compound  symmetry  case  method  result
Mn2TiO6  Pnnm  -  r2SCAN  E_form -2.44 eV/atom
NiPb2F6  #139  -  r²SCAN+U+rVV10  theoretical density 8.14 g/cm^3; ΔE vs. competing phases 7 meV/atom
AlCdSbS  #160  (11-20) facet  r²SCAN+rVV10  E_surf 0.59 J/m2
Hf6ScLu7N14  #148  -  r2SCAN  E_form -2.05 eV/atom
GaBeAsTe  #17  -  r²SCAN+rVV10  static relative permittivity ε_r screening a point charge 10.9
Co3FeSi8  #221  -  r2SCAN  E_form -0.32 eV/atom
Na3SbO  #12  (001) facet  r²SCAN+rVV10  VBM depth below vacuum 3.06 eV
ZnIn2(P2S6)2  P2/c  -  r²SCAN+rVV10  E_form -0.50 eV/atom
RbGa2AlF8  Cmme  -  r²SCAN+rVV10  modulus of elasticity in shear 28 GPa; elastic modulus (E) 71 GPa
Pd3NaAsP5  #9  -  r2SCAN  atomic volume 17.6 Å³ per atom
Sn7Cs24Sb2Te23  #1  (11-1) facet  r2SCAN  E_surf 0.18 J/m2
SnInRh  #69  -  r2SCAN  atomic volume 19.8 Å³ per atom